When a (11-20)-oriented slab of Zr3C (~8 Å thick, outermost Zr replaced by Ti) is calculated with r2SCAN meta-GGA, the E_vac − EF is 3.4 eV.

When the (100) surface of Nb2CuSi2 in Immm (t_film = 12.8 Å) is calculated with r2SCAN meta-GGA, the E_vac − EF is 4.3 eV.

We ran DFT (PBEsol) on arsenic-site lead (Pb_As) in a sheet of SnAsTe3 (1 in every 7 substituted) (remark: doubtful) and found that its E_vac − EF is 4.9 eV.

When a (001) film of Ba4InO (about 9 Å thick (on the ordered crystal's own axes)) is calculated with HSEsol (remark: doubtful: this k-mesh is coarse for a metal), the E_vac − EF is 2.1 eV.

We ran r²SCAN+D3(BJ) on the (100) surface of Au2Ag in Cmcm (t_film = 6.1 Å) and found that its E_vac − EF is 4.8 eV.

When the (100) surface of Ti3InN in C2/m (17.7 Å film) is calculated with HSE06 hybrid DFT, the E_vac − EF is 3.9 eV.

When the (100) surface of Sc2SnO2 in I4/mmm (t_film = 5.3 Å) is calculated with SG4, the E_vac − EF is 3.5 eV.

When the (11-20) surface of B8 aluminum monophosphide (t_film = 8.9 Å) is calculated with DFT (PBEsol), the E_vac − EF is 5.3 eV.

When the (110) surface of HfTi2C3 in I4/mmm (t_film = 13.3 Å) is calculated with BEEF-vdW, the E_vac − EF is 4.4 eV.

We ran r²SCAN+D3(BJ) on a two-dimensional (2D) nanosheet of PtTa2S2Se4 in C2/m (1-layer) (remark: doubtful) and found that its E_vac − EF is 5.3 eV.

We ran r²SCAN+SOC on the (11-20) surface of Ti4InBiN2 in P-6m2 (8.0 Å film) and found that its E_vac − EF is 3.7 eV.

We ran r²SCAN+SOC on the (10-10) surface of Mg6PtAg2 in P-3m1 (t_film = 16.2 Å) (remark: doubtful: the cells may differ in a second way, such as a distortion that only some of them made, so their differences needn't come from the stated change) and found that its E_vac − EF is 3.7 eV.